crystal  space group  case  functional  remark  result
C14H16Cu2N8S4  No. 2  -  PBEsol+DMFT  -  maximum long-time d-shell magnetic moment in the paramagnetic phase 0.112 μB; largest instantaneous d-shell moment m_inst 0.434 μB
Be4OsGe  No. 216  -  DFT-PBEsol  -  N(E) within ~0.2 eV of EF 0.187 states/eV per atom; modulus of rigidity (Hill average) 83.79 GPa; Young's modulus (Voigt–Reuss–Hill average) 218.8 GPa; elastic stiffness coefficient c11 392.5 GPa; elastic stiffness coefficient c12 84.85 GPa; elastic stiffness coefficient c44 54.42 GPa
Nb3Cr  No. 123  -  DFT-PBEsol  -  volume per atom 15.9 Å³ per atom
Ag2SrO2  No. 164  on the lattice of Na2SrO2  DFT-PBEsol  -  mean NN distance 2.411 Å; mean bond length between the Ag site and its 7 nearest neighbours 2.551 Å
TiNbCu4Al2  P4/mmm  -1% biaxial strain in the (001) plane  DFT-r2SCAN  doubtful  energy relative to the unstrained structure 1.597 meV per atom
Pb4STe3  P4/mmm  -1% uniaxial strain along [001]  DFT-HSE06  -  unit-cell parameter a 4.527 Å; cell length c 12.65 Å; ρ_calc 7.963 g/cc; mean NN distance 3.094 Å; distance from tellurium to the closest atom in its first coordination shell 3.143 Å; longest Te–X distance (X = first-shell neighbor) 3.347 Å
ScTi3N4  No. 194  on the lattice of YTi3N4  BEEF-vdW  -  N(E) within ~0.4 eV of EF 0.410 states/eV per atom
Lu2Ge2O5  No. 164  -  rev-vdW-DF2  -  heat of formation -2.30 eV atom⁻¹